First-principles data

r2SCAN+rVV10 with HSE06 band edges gives SnSe₂(0001) [P3̄m1] grown on ScCl₃(0001) [R3̄] a VBO (SnSe₂ − ScCl₃) of 2.66 eV and a CBO (SnSe₂ − ScCl₃) of -1.23 eV.